Relaxed structures from a DFT study of atomic O adsorbed on Ru/Si-terminated CsCl-type RuSi(110) precovered with 10.3 O per nm²

They can include metastable forms and reference structures, such as a clean host or a free molecule. Learned potentials proposed many of the starting structures, and made any amorphous part.

A slab (O11Ru32Si32), relaxed in rev-vdW-DF2 with the first 32 atoms held:
75
Lattice="10.1525 0 0 -3.3842 9.5719 0 0 0 22.5" pbc="T T F"
Ru 0.846 1.196 6
Si 3.384 1.196 6
Ru 5.922 1.196 6
Si 8.46 1.196 6
Si 0 3.59 6
Ru 2.538 3.59 6
Si 5.076 3.59 6
Ru 7.614 3.59 6
Ru -0.846 5.982 6
Si 1.692 5.982 6
Ru 4.23 5.982 6
Si 6.768 5.982 6
Si -1.692 8.375 6
Ru 0.846 8.375 6
Si 3.384 8.375 6
Ru 5.922 8.375 6
Si 0 0 8.072
Ru 2.538 0 8.072
Si 5.076 0 8.072
Ru 7.614 0 8.072
Ru -0.846 2.393 8.072
Si 1.692 2.393 8.072
Ru 4.23 2.393 8.072
Si 6.768 2.393 8.072
Si -1.692 4.786 8.072
Ru 0.846 4.786 8.072
Si 3.384 4.786 8.072
Ru 5.922 4.786 8.072
Ru -2.538 7.179 8.072
Si 0 7.179 8.072
Ru 2.538 7.179 8.072
Si 5.076 7.179 8.072
Ru 0.837 1.203 10.016
Ru 2.519 3.601 10.022
Ru 7.625 3.582 10.042
Ru 4.22 5.99 10.039
Ru 0.85 8.371 10.017
Ru 5.905 8.39 10.021
Si 3.371 1.188 10.15
Ru 5.967 1.219 10.061
Si 8.506 1.184 10.126
Si 0.026 3.55 10.125
Ru -0.853 5.932 10.062
Si 1.715 5.962 10.111
Si -1.69 8.391 10.149
Si 3.411 8.36 10.112
Si 5.069 3.646 10.2
Si 6.713 5.97 10.2
Ru 7.557 0.021 12.073
Ru 4.139 2.4 12.069
Ru 0.807 4.83 12.074
Ru 2.481 7.217 12.086
Ru 7.577 7.266 12.069
Ru -0.78 9.527 12.104
Ru 9.154 2.499 12.159
Ru 6.119 4.648 12.194
Si 6.52 2.24 12.378
Si -1.63 5.076 12.378
Si -0.013 7.376 12.875
Si 1.505 9.523 12.878
O 9.195 0.692 13.116
O 0.719 3.062 13.116
O 2.487 5.436 13.071
O 4.163 7.806 13.07
Si 2.126 2.213 13.517
Si 3.73 4.372 13.475
Si 5.579 6.987 13.473
Si -3.073 9.219 13.517
O 5.982 1.025 13.634
O -0.662 5.99 13.632
O 1.18 8.142 13.889
O 4.906 5.502 14.077
O 1.434 0.778 14.174
O 2.908 3.327 14.557
O 6.29 8.11 14.557

A slab (O11Ru32Si32), relaxed in rev-vdW-DF2 with the first 32 atoms held:
75
Lattice="10.1525 0 0 -3.3842 9.5719 0 0 0 22.5" pbc="T T F"
Ru 0.846 1.196 6
Si 3.384 1.196 6
Ru 5.922 1.196 6
Si 8.46 1.196 6
Si 0 3.59 6
Ru 2.538 3.59 6
Si 5.076 3.59 6
Ru 7.614 3.59 6
Ru -0.846 5.982 6
Si 1.692 5.982 6
Ru 4.23 5.982 6
Si 6.768 5.982 6
Si -1.692 8.375 6
Ru 0.846 8.375 6
Si 3.384 8.375 6
Ru 5.922 8.375 6
Si 0 0 8.072
Ru 2.538 0 8.072
Si 5.076 0 8.072
Ru 7.614 0 8.072
Ru -0.846 2.393 8.072
Si 1.692 2.393 8.072
Ru 4.23 2.393 8.072
Si 6.768 2.393 8.072
Si -1.692 4.786 8.072
Ru 0.846 4.786 8.072
Si 3.384 4.786 8.072
Ru 5.922 4.786 8.072
Ru -2.538 7.179 8.072
Si 0 7.179 8.072
Ru 2.538 7.179 8.072
Si 5.076 7.179 8.072
Ru 0.834 1.204 10.02
Ru 5.925 1.195 10.01
Ru 2.529 3.596 10.019
Ru -0.837 5.976 10.039
Ru 4.219 5.991 10.02
Si 8.475 1.19 10.116
Si 0.042 3.58 10.115
Ru 7.647 3.626 10.065
Si 1.715 5.945 10.115
Ru 0.822 8.332 10.065
Si 3.394 8.364 10.117
Ru 5.906 8.386 10.057
Si 3.368 1.217 10.152
Si 5.051 3.596 10.154
Si 6.75 6.034 10.188
Si -1.748 8.374 10.188
Ru 2.55 0.031 12.066
Ru 7.549 0.045 12.099
Ru 4.253 2.371 12.148
Ru 9.283 2.403 12.066
Ru 5.896 4.763 12.067
Ru 2.52 7.198 12.066
Ru 0.699 4.888 12.152
Ru -2.329 7.028 12.187
Si 8.242 4.596 12.381
Si 0.105 7.446 12.383
Si 5.057 0.244 12.977
Si 6.529 2.32 12.969
O 9.267 0.621 13.072
O 0.768 3.061 13.095
O 2.446 5.433 13.093
O 4.195 7.806 13.072
Si 5.531 6.839 13.283
Si -2.911 9.259 13.288
Si 3.677 4.355 13.55
Si 2.193 2.257 13.554
O 7.656 3.398 13.64
O 1.041 8.389 13.646
O 6.341 0.897 13.947
O 1.507 0.786 14.135
O 4.842 5.491 14.124
O 6.603 7.894 14.136
O 2.823 3.388 14.65

A slab (O11Ru32Si32), relaxed in rev-vdW-DF2 with the first 32 atoms held:
75
Lattice="10.1525 0 0 -3.3842 9.5719 0 0 0 22.5" pbc="T T F"
Ru 0.846 1.196 6
Si 3.384 1.196 6
Ru 5.922 1.196 6
Si 8.46 1.196 6
Si 0 3.59 6
Ru 2.538 3.59 6
Si 5.076 3.59 6
Ru 7.614 3.59 6
Ru -0.846 5.982 6
Si 1.692 5.982 6
Ru 4.23 5.982 6
Si 6.768 5.982 6
Si -1.692 8.375 6
Ru 0.846 8.375 6
Si 3.384 8.375 6
Ru 5.922 8.375 6
Si 0 0 8.072
Ru 2.538 0 8.072
Si 5.076 0 8.072
Ru 7.614 0 8.072
Ru -0.846 2.393 8.072
Si 1.692 2.393 8.072
Ru 4.23 2.393 8.072
Si 6.768 2.393 8.072
Si -1.692 4.786 8.072
Ru 0.846 4.786 8.072
Si 3.384 4.786 8.072
Ru 5.922 4.786 8.072
Ru -2.538 7.179 8.072
Si 0 7.179 8.072
Ru 2.538 7.179 8.072
Si 5.076 7.179 8.072
Ru 0.829 1.211 10.021
Ru 5.927 1.193 10.016
Ru 2.528 3.596 10.017
Ru -0.836 5.975 10.041
Ru 4.211 5.994 10.021
Ru 5.912 8.383 10.039
Si 3.386 1.213 10.149
Si 8.487 1.181 10.112
Si 0.045 3.579 10.125
Si 5.061 3.583 10.149
Ru 7.659 3.613 10.062
Si 1.717 5.944 10.125
Ru 0.839 8.326 10.062
Si 3.407 8.356 10.112
Si 6.761 6.039 10.201
Si -1.749 8.364 10.201
Ru 7.559 0.039 12.086
Ru 2.504 0.086 12.069
Ru 4.3 2.344 12.104
Ru 9.25 2.414 12.073
Ru 5.83 4.79 12.069
Ru 2.5 7.225 12.073
Ru 0.693 4.894 12.159
Ru -2.342 7.041 12.194
Si 8.209 4.631 12.38
Si 0.063 7.468 12.38
Si 5.065 0.193 12.881
Si 6.583 2.341 12.881
O 9.241 0.628 13.069
O 0.735 3.086 13.115
O 2.412 5.457 13.114
O 4.18 7.829 13.069
Si 2.007 2.043 13.518
Si 3.819 4.606 13.518
Si 5.424 6.766 13.472
Si -2.879 9.381 13.472
O 7.675 3.415 13.636
O 1.03 8.378 13.636
O 6.265 0.955 13.89
O 6.599 7.897 14.076
O 3.123 3.176 14.179
O 1.216 0.933 14.556
O 4.602 5.722 14.556

A slab (O11Ru32Si32), relaxed in rev-vdW-DF2 with the first 32 atoms held:
75
Lattice="10.1525 0 0 -3.3842 9.5719 0 0 0 22.5" pbc="T T F"
Ru 0.846 1.196 6
Si 3.384 1.196 6
Ru 5.922 1.196 6
Si 8.46 1.196 6
Si 0 3.59 6
Ru 2.538 3.59 6
Si 5.076 3.59 6
Ru 7.614 3.59 6
Ru -0.846 5.982 6
Si 1.692 5.982 6
Ru 4.23 5.982 6
Si 6.768 5.982 6
Si -1.692 8.375 6
Ru 0.846 8.375 6
Si 3.384 8.375 6
Ru 5.922 8.375 6
Si 0 0 8.072
Ru 2.538 0 8.072
Si 5.076 0 8.072
Ru 7.614 0 8.072
Ru -0.846 2.393 8.072
Si 1.692 2.393 8.072
Ru 4.23 2.393 8.072
Si 6.768 2.393 8.072
Si -1.692 4.786 8.072
Ru 0.846 4.786 8.072
Si 3.384 4.786 8.072
Ru 5.922 4.786 8.072
Ru -2.538 7.179 8.072
Si 0 7.179 8.072
Ru 2.538 7.179 8.072
Si 5.076 7.179 8.072
Ru 0.833 1.188 10.027
Ru 2.533 3.599 10.02
Si 3.317 1.241 10.122
Ru 5.952 1.171 10.111
Si 8.475 1.161 10.09
Ru 7.603 3.608 10.079
Ru -0.881 5.987 10.079
Si 1.738 5.98 10.08
Ru 4.235 5.975 10.055
Ru 0.849 8.346 10.089
Si 3.437 8.334 10.097
Ru 5.934 8.372 10.067
Si 0.07 3.541 10.19
Si 5.052 3.65 10.161
Si 6.733 6.006 10.17
Si -1.741 8.383 10.165
Ru 2.553 0.029 12.039
Ru 4.169 2.436 12.049
Si -1.343 4.537 12.019
Ru 9.086 2.206 12.127
Ru 0.949 5.067 12.115
Ru 2.593 7.207 12.091
Ru 4.216 9.516 12.108
Ru 6.021 4.709 12.171
Ru -2.409 7.124 12.198
Si 6.631 2.303 12.315
Si 0.076 7.369 12.299
Si 5.041 0.116 12.486
O 0.72 3.08 12.984
O 9.218 0.49 13.242
O 7.842 5.243 13.169
O 2.604 5.511 13.211
O 4.206 7.779 13.191
Si -2.918 9.203 13.338
Si 5.52 6.795 13.417
O 5.875 1.228 13.532
Si 2.126 2.314 13.453
O 0.866 8.496 13.477
Si 3.755 4.348 13.556
O 1.522 0.788 14.042
O 4.958 5.411 14.238
O 6.664 7.797 14.214
O 2.86 3.339 14.597

A slab (O11Ru32Si32), relaxed in rev-vdW-DF2 with the first 32 atoms held:
75
Lattice="10.1525 0 0 -3.3842 9.5719 0 0 0 22.5" pbc="T T F"
Ru 0.846 1.196 6
Si 3.384 1.196 6
Ru 5.922 1.196 6
Si 8.46 1.196 6
Si 0 3.59 6
Ru 2.538 3.59 6
Si 5.076 3.59 6
Ru 7.614 3.59 6
Ru -0.846 5.982 6
Si 1.692 5.982 6
Ru 4.23 5.982 6
Si 6.768 5.982 6
Si -1.692 8.375 6
Ru 0.846 8.375 6
Si 3.384 8.375 6
Ru 5.922 8.375 6
Si 0 0 8.072
Ru 2.538 0 8.072
Si 5.076 0 8.072
Ru 7.614 0 8.072
Ru -0.846 2.393 8.072
Si 1.692 2.393 8.072
Ru 4.23 2.393 8.072
Si 6.768 2.393 8.072
Si -1.692 4.786 8.072
Ru 0.846 4.786 8.072
Si 3.384 4.786 8.072
Ru 5.922 4.786 8.072
Ru -2.538 7.179 8.072
Si 0 7.179 8.072
Ru 2.538 7.179 8.072
Si 5.076 7.179 8.072
Ru 0.829 1.196 10.022
Ru 2.533 3.605 10.022
Ru 5.965 1.185 10.087
Si 8.473 1.163 10.088
Si 3.3 1.256 10.101
Ru 7.606 3.614 10.078
Ru -0.872 5.981 10.078
Si 1.728 5.982 10.088
Ru 4.236 5.975 10.057
Ru 0.871 8.338 10.087
Si 3.435 8.339 10.1
Ru 5.931 8.373 10.057
Si 0.063 3.545 10.195
Si 5.052 3.643 10.167
Si 6.735 6.006 10.175
Si -1.751 8.381 10.167
Ru 2.538 0.049 12.03
Ru 4.187 2.375 12.029
Si -1.35 4.544 12.029
Ru 9.081 2.207 12.128
Ru 0.946 5.059 12.128
Ru 2.592 7.207 12.107
Ru 4.221 9.511 12.106
Ru 6.02 4.691 12.178
Ru -2.416 7.118 12.178
Si 6.617 2.279 12.321
Si 0.056 7.359 12.321
Si 5.014 0.041 12.532
O 0.729 3.074 12.989
O 9.233 0.479 13.198
O 7.829 5.232 13.185
O 2.626 5.493 13.2
O 4.227 7.78 13.189
Si 5.568 6.833 13.416
O 5.826 1.203 13.532
Si 2.021 2.151 13.521
Si 3.822 4.367 13.469
O 0.807 8.462 13.534
Si -2.842 9.304 13.476
O 4.999 5.429 14.213
O 6.701 7.837 14.213
O 1.311 0.898 14.445
O 2.984 3.239 14.427

A slab (O10Ru32Si32), relaxed in rev-vdW-DF2 with the first 32 atoms held:
74
Lattice="10.1525 0 0 -3.3842 9.5719 0 0 0 22.5" pbc="T T F"
Ru 0.846 1.196 6
Si 3.384 1.196 6
Ru 5.922 1.196 6
Si 8.46 1.196 6
Si 0 3.59 6
Ru 2.538 3.59 6
Si 5.076 3.59 6
Ru 7.614 3.59 6
Ru -0.846 5.982 6
Si 1.692 5.982 6
Ru 4.23 5.982 6
Si 6.768 5.982 6
Si -1.692 8.375 6
Ru 0.846 8.375 6
Si 3.384 8.375 6
Ru 5.922 8.375 6
Si 0 0 8.072
Ru 2.538 0 8.072
Si 5.076 0 8.072
Ru 7.614 0 8.072
Ru -0.846 2.393 8.072
Si 1.692 2.393 8.072
Ru 4.23 2.393 8.072
Si 6.768 2.393 8.072
Si -1.692 4.786 8.072
Ru 0.846 4.786 8.072
Si 3.384 4.786 8.072
Ru 5.922 4.786 8.072
Ru -2.538 7.179 8.072
Si 0 7.179 8.072
Ru 2.538 7.179 8.072
Si 5.076 7.179 8.072
Ru 0.827 1.209 10.018
Ru 5.958 1.232 10.05
Ru 2.521 3.603 10.017
Ru 4.221 5.981 10.046
Ru 5.919 8.385 10.045
Si 3.352 1.218 10.114
Si 8.498 1.187 10.116
Si 0.032 3.568 10.126
Ru 7.645 3.61 10.066
Si 1.713 5.948 10.116
Ru -0.853 5.952 10.067
Ru 0.827 8.334 10.051
Si 3.412 8.356 10.111
Si 5.053 3.632 10.194
Si 6.712 6.021 10.209
Si -1.742 8.382 10.192
Ru 7.584 0.015 12.067
Ru 2.547 0.083 12.088
Ru 4.154 2.34 12.089
Si 8.408 4.821 12.118
Ru 2.515 7.2 12.064
Ru 9.17 2.459 12.155
Ru 6.037 4.649 12.169
Ru 0.737 4.893 12.156
Ru -2.375 7.113 12.17
Si 6.524 2.216 12.496
Si 0.088 7.472 12.48
Si 4.888 0.149 13.03
O 9.225 0.649 13.121
O 0.704 3.092 13.138
O 2.467 5.44 13.116
O 4.216 7.785 13.052
Si 5.562 6.835 13.261
Si 3.706 4.352 13.458
Si -2.873 9.415 13.463
Si 2.035 2.148 13.642
O 6.219 0.933 13.75
O 1.178 8.209 13.738
O 4.893 5.461 14.09
O 6.632 7.925 14.091
O 1.24 0.943 14.539
O 2.91 3.302 14.534
